Simulation summary

formula, system, theory, remark, result
α-quartz SiO2(0001) with 9.7 geminal silanols per nm², "band of the Si-O stretch of OH bonded to Si (mixed with the antisymmetric Si-O stretch of OH bonded to Si; the higher in wavenumber of 2 such; 3 modes per cell) at the reacting site after the step O-H* + HfCl4 → O-HfCl3* + HCl, 1.4 nm² cell", PBEsol, not checked against measurements; the product may have lower forms, IR intensity per cell with the field normal to the surface 46 km/mol
hydroxylated α-Al2O3(0001) surface with 15.3 bridging OH groups per nm², "band of the rock of CH3 bonded to Si (the 2nd highest in wavenumber of 3 such; 2 modes per cell) at the reacting site before the step O-SiMe3* + TiCl4 → O-TiCl3* + SiMe3Cl (earlier: SiMe3(NMe2) binds at O-H and loses NMe2 as HNMe2), 1.4 nm² cell", rev-vdW-DF2, not checked against measurements, IR intensity per cell with the field normal to the surface 3.1 km/mol
otherwise H-covered Si(110), "band of the rock of BH2 bonded to two Ge (mixed with the twist of BH2 bonded to two Ge; one mode per cell) at the reacting site after the step B2H6(g) → BH3* + BH3(g) (at two bonded surface atoms (bare Ge and bare Ge)), 1.3 nm² cell", rev-vdW-DF2, not checked against measurements; the product may have lower forms, IR intensity per cell with the field normal to the surface 0.4 km/mol
pristine Ru(0001) slab, "band of the skeletal bend at C bonded to O, two Ru and W (mixed with the skeletal bend at Ru bonded to C, O and 9 Ru; the 3rd highest in wavenumber of 3 such; one mode per cell) at the reacting site before the step W(CO)5* → W(CO)4* + CO* (earlier: W(CO)6 dissociates at its bond to CO), 1.0 nm² cell", rev-vdW-DF2, not checked against measurements, IR intensity per cell with the field normal to the surface 0.9 km/mol
"a-Si3N4 surface (4.3 NH2 nm⁻², 4.3 NH nm⁻²)", "band of the antisymmetric N-H stretch of NH2 bonded to Si (the higher in wavenumber of 2 such; one mode per cell) at the reacting site before the step N-H* + HfCl4 → N-HfCl3* + HCl, 1.2 nm² cell", PBEsol, "not checked against measurements; one small patch, and a learned potential made the glass", IR intensity per cell with the field normal to the surface 3.4 km/mol
hydroxylated (-111) face of monoclinic-phase HfO2 with singly coordinated OH at 2.3 nm⁻² and bridging OH at 2.3 nm⁻², "band of the Si-C stretch of CH2 bonded to C and Si (one mode per cell) at the reacting site after the step O-H* + Si(nPr)Cl3 → O-Si(nPr)Cl2* + HCl, 1.3 nm² cell", PBEsol, "not checked against measurements; the product may have lower forms; rough, from few k-points", total in-plane IR intensity per cell (both components added) 40 km/mol
pristine Mo(110) slab, "band of the Al-O stretch of O bonded to Al, C and two Mo (mixed with the rock of CH3 bonded to C; skeletal bend at Mo bonded to Al, 10 Mo and O; the lower in wavenumber of 2 such; one mode per cell) at the reacting site after the step AlMe2(OiPr) → AlMe(OiPr)* + Me*, 1.1 nm² cell", r2SCAN+rVV10, not checked against measurements; the product may have lower forms, IR intensity per cell with the field normal to the surface 0.5 km/mol
amorphous InGaZnO4 with 6.9 OH per nm², "band of the bend of OH bonded to Ga (the lower in wavenumber of 2 such; one mode per cell) at the reacting site after the step O-ZrCl3* + H2O → O-ZrCl2(OH)* + HCl (earlier: ZrCl4 binds at O-H and loses Cl as HCl), 1.2 nm² cell", PBEsol, "not checked against measurements; one small patch, and a learned potential made the glass; other bonds also changed, which the equation doesn't show; the product may have lower forms", IR intensity per cell with the field normal to the surface 15 km/mol